r2SCAN+U run on V2Fe3CoO10 in #1 finished: E_f = -1.88 eV atom⁻¹
r²SCAN run on FeSi3 in Cmmm finished: crystal density = 4.37 g cm⁻³, E_hull (compound itself excluded from the hull) = 88 meV per atom, E_coh per atom = 4.79 eV atom⁻¹, Fermi-level density of states = 0.21 per eV per atom
r²SCAN run on Tc2Al in I4/mmm, (103) surface finished: surface energy = 2.81 J m-2
r²SCAN run on BeGa2SiN4 in Pc finished: atomic volume = 9.8 Å3/atom
r2SCAN+U run on Ni2TiO4 in Fd-3m, (311) surface (remark: may be polar) finished: surface energy = 1.93 J m-2
HSE06 run on Cd17Ag22S8 in #115 finished: calculated Eg = 0.00 eV
r2SCAN+rVV10 run on VNb2O3 in #123 finished: E_f = -2.24 eV atom⁻¹
r2SCAN+rVV10 run on CoHf2Se6 in P-3m1 finished: atomic volume = 22.6 Å3/atom
r²SCAN run on SnCrSrAs2 in #57 finished: atomic volume = 24.6 Å3/atom
r²SCAN run on GaAgS2 in #156 finished: E_f = -0.49 eV atom⁻¹; vs observed: GaAgS2 (I-42d): formation enthalpy -302.8 kJ/mol (298 K, EMF)
r²SCAN run on ZrPbS3 (001) surface in #62 finished: VBM depth below vacuum = 5.93 eV
r²SCAN run on CoSrO2 in #29 finished: E_f = -2.02 eV atom⁻¹
r²SCAN run on CuPd4Ni3 in #166 finished: atomic volume = 13.2 Å3/atom
r²SCAN run on PtIrMn2 in #65 finished: magnetic moment per atom = 0.00 μB per atom
r2SCAN+rVV10 run on CuSbSe2 in #156 finished: crystal density = 6.15 g cm⁻³, E_coh per atom = 3.28 eV atom⁻¹
r2SCAN+rVV10 run on Ta7OsNi12Te12 in #10 finished: magnetic moment per atom = 0.00 μB per atom